DFT results

## gaseous WMe6⁻, doublet, anion of: hexamethyltungsten
ωB97X-D3(BJ) results
distance from the tungsten centre to a ligand carbon atom: 2.190 Å
narrowest C–W–C angle: 79 deg
θ_max(C–W–C): 137 deg